{"compound": "Y3In", "space_group": "Pm-3m, no. 221", "method": "r²SCAN", "crystallographic density D_x [g/cm^3]": 5.46, "energy above the convex hull of competing phases [meV per atom]": 30, "cohesive energy (E_coh) [eV atom⁻¹]": 4.03, "N(E_F) [per eV per atom]": 0.69}